Simulation summary

formula	system	method	net spin moment [μB]
one H atom on free-standing monolayer 1H-MoS2 with two S vacancies, one in each face and as close as they can be	at the maximum of the minimum-energy path through the sheet	RPBE-D3(0) on r2SCAN+rVV10 geometries	1